DFT (PBEsol) gives BaSrSn2N4 (I-4) (remark: doubtful: the cell and its end members may not have kept one structure) a BaSnN$_{2}$–SrSnN$_{2}$ mixing energy (I$\bar{4}$2d endmembers as reference) of 9.866 meV atom⁻¹.